Computed values

Task: estimate the r2SCAN result for SrCo4In6 [#42].
Answer: DOS(EF) 0.15 per eV per atom